Computed values

HSE run on MnVSe2 [P4/mmm] finished: calculated min. direct gap = 2.74 eV